Computed values

GGA-PBEsol gives NbTaHfN3 in P2_1/m, #11 a density of states within about 0.4 eV of the Fermi level of 0.297 states/eV per atom.
PBE+D3(BJ) gives W2MoReSe8 in P3m1 (at 4 GPa) a density of states within about 0.4 eV of the Fermi level of 0.247 states/eV per atom.
GGA-PBEsol gives WNb3O8 in Immm, #71 (at 10 GPa) a density of states within about 0.4 eV of the Fermi level of 0.438 states/eV per atom.
optB88-vdW predicts that Mo2W2BP in P2_1, #4 (+1.5% uniaxial strain along [100]) has a density of states within about 0.4 eV of the Fermi level of 0.565 states/eV per atom.
LAK gives TiCrCN in Cm, #8 (+3.6% uniaxial strain along [010]) a density of states within about 0.4 eV of the Fermi level of 0.096 states/eV per atom, a largest spin moment on one atom of 2.603 μB, an energy relative to the unstrained cell of 18.18 meV/atom and a uniaxial stress, positive in tension of 16.18 GPa.
GGA-PBEsol gives RuMn3S8 in R-3 a density of states within about 0.4 eV of the Fermi level of 0.504 states/eV per atom, a spin polarisation near the Fermi level of -93.55 % and a largest spin moment on one atom of 1.063 μB.
GGA-PBE gives Zr5TiN6 in C2/m, #12 a density of states within about 0.4 eV of the Fermi level of 0.368 states/eV per atom.
PBE+D3(BJ) gives TaAsBr in P-3m1, #164 (on the lattice of TaPBr) a density of states within about 0.4 eV of the Fermi level of 0.446 states/eV per atom.
DFT-LDA predicts that W3TaSi8 in C2/m, #12 (+3% uniaxial strain along [100]) has a density of states within about 0.4 eV of the Fermi level of 0.227 states/eV per atom.
LAK gives Ni6Pd3PtMn2 in Pmm2, #25 a density of states within about 0.4 eV of the Fermi level of 0.684 states/eV per atom, a spin polarisation near the Fermi level of -63.67 % and a largest spin moment on one atom of 3.982 μB.
GGA-PBE predicts that WTi2C2Si in P6_3mc, #186 has a density of states within about 0.4 eV of the Fermi level of 0.348 states/eV per atom.
GGA-PBE gives Al6CuRu5 in Cmmm, #65 (-3.6% uniaxial strain along [001]) a density of states within about 0.4 eV of the Fermi level of 0.491 states/eV per atom.
GGA-PBE gives ordered PdTe0.5Se1.5 in P2_1, #4 (-1.5% biaxial strain in the (010) plane) a density of states within about 0.4 eV of the Fermi level of 0.558 states/eV per atom.
DFT-LDA gives AlRuNb4C2 in P-3m1, #164 a density of states within about 0.4 eV of the Fermi level of 0.485 states/eV per atom.
GGA-PBEsol predicts that PtRhO4 in Pmmm, #47 (-2.4% biaxial strain in the (001) plane) has a density of states within about 0.4 eV of the Fermi level of 0.527 states/eV per atom.
DFT-LDA gives Al in R-3m, #166 a density of states within about 0.4 eV of the Fermi level of 0.234 states/eV per atom.
r2SCAN meta-GGA predicts that AgSbOSe in P3m1 has a density of states within about 0.4 eV of the Fermi level of 0.308 states/eV per atom.
r2SCAN meta-GGA gives VBiSe2Te2 in P2/m, #10 a density of states within about 0.4 eV of the Fermi level of 0.516 states/eV per atom and a largest spin moment on one atom of 1.591 μB.
GGA-PBE predicts that HfZr2GeSe8 in Pmm2 has a density of states within about 0.4 eV of the Fermi level of 0.213 states/eV per atom.
GGA-PBEsol predicts that δ-MoN in P6_3mc, #186 (-4.5% uniaxial strain along [0001], other dimensions held) (remark: doubtful: the average over energy may be far from the value at the Fermi level itself, and can even change the other way) has a density of states within about 0.4 eV of the Fermi level of 0.362 states/eV per atom.
PBE+D3(BJ) predicts that VZr3SSe7 in P3m1 has a density of states within about 0.4 eV of the Fermi level of 0.334 states/eV per atom, a spin polarisation near the Fermi level of 50.42 % and a largest spin moment on one atom of 1.239 μB.
GGA-PBEsol predicts that Mo5CrN6 in C2/m (-2% biaxial strain in the (001) plane) has a density of states within about 0.4 eV of the Fermi level of 0.546 states/eV per atom, an energy relative to the unstrained cell of 18.23 meV/atom and a mean in-plane stress, positive in tension of -15.62 GPa.
LAK gives Ta7WC6Si2 in Cm (+1.6% uniaxial strain along [001]) a density of states within about 0.4 eV of the Fermi level of 0.354 states/eV per atom.
GGA-PBEsol predicts that MgMnCo2Ag2 in P21/m (-1.5% uniaxial strain along [001]) has a density of states within about 0.4 eV of the Fermi level of 0.952 states/eV per atom, a spin polarisation near the Fermi level of -19.36 %, a largest spin moment on one atom of 2.749 μB, an energy relative to the unstrained cell of 0.698 meV/atom and a uniaxial stress, positive in tension of -0.517 GPa.
DFT-LDA predicts that Mo4S5SeTe2 in P3m1 (at 2 GPa) (remark: doubtful) has a density of states within about 0.4 eV of the Fermi level of 0.102 states/eV per atom.
PBE+D3(BJ) gives ordered W0.5Mo0.5Te2 in P2_1/m, #11 (+1.6% biaxial strain in the (001) plane, other dimensions held) a density of states within about 0.4 eV of the Fermi level of 0.344 states/eV per atom, an energy relative to the unstrained cell of 7.327 meV/atom and a mean in-plane stress, positive in tension of 2.888 GPa.
WC gives MoNb3O8 in Cmmm, #65 (-2% biaxial strain in the (100) plane) a density of states within about 0.4 eV of the Fermi level of 0.409 states/eV per atom, a spin polarisation near the Fermi level of -3.01 % and a largest spin moment on one atom of 1.379 μB.
GGA-PBE predicts that Ti4Nb2C3N3 in Pm has a density of states within about 0.4 eV of the Fermi level of 0.336 states/eV per atom.
LAK predicts that simple cubic Si (started as R-3m) has a density of states within about 0.4 eV of the Fermi level of 0.418 states/eV per atom.
rev-vdW-DF2 gives VZr2HfSe8 in P3m1, #156 a density of states within about 0.4 eV of the Fermi level of 0.343 states/eV per atom, a spin polarisation near the Fermi level of 52.36 % and a largest spin moment on one atom of 1.293 μB.
TPSS predicts that ReTiS2Se2 in Pm, #6 has a density of states within about 0.4 eV of the Fermi level of 0.468 states/eV per atom.
GGA-PBEsol predicts that Li5In3O4 in Pm, #6 (at 4 GPa) has a density of states within about 0.4 eV of the Fermi level of 0.107 states/eV per atom.